Simulation summary

[MACE-MPA-0 (machine-learned potential)] Mg5Hf3 [I4/mmm]: bulk modulus = 64 GPa
[HISS] Ti3SbO2 [P-3m1]: bulk modulus = 183 GPa
[r2SCAN] TlRhS2 [R3m]: bulk modulus = 72 GPa
[MACE-MPA-0 (machine-learned potential)] Ga4Co2Sc [R-3m]: bulk modulus = 107 GPa